Calculated properties

the Al(CH₃CH(CH₂)CH₃)Cl fragment adsorbed on the aluminum-terminated (100) surface of NiAl was studied in rev-vdW-DF2, where its shortest bond from adsorbate Al to surface Al equals 2.61 Å, its shortest bond from adsorbate Cl to surface Al equals 2.32 Å, its Al-C bond length within the adsorbate equals 1.99 Å, its longest C-C bond length within the adsorbate equals 1.54 Å and its Al-Cl bond length within the adsorbate equals 2.42 Å.

Al(N(CH₃)₂)(C₂H₅)₂ adsorbed on the Al-terminated (110) surface of D0₂₃ ZrAl₃ was studied in rev-vdW-DF2 (remark: some starts fell apart, so it may be short-lived), where its shortest bond from adsorbate Al to surface Al equals 2.62 Å, its shortest bond from adsorbate Al to surface Zr equals 3.02 Å, its shortest bond from adsorbate C to surface Al equals 2.17 Å, its shortest bond from adsorbate N to surface Al equals 1.99 Å, its longest Al-C bond length within the adsorbate equals 2.33 Å and its longest C-C bond length within the adsorbate equals 1.54 Å.